First-principles data

compound; space group; case; functional; average Nb 3d5/2 screening shift [eV]
orthorhombic GaNb₃O₉; Pmc2₁; element: Nb; DFT (r2SCAN); 1.79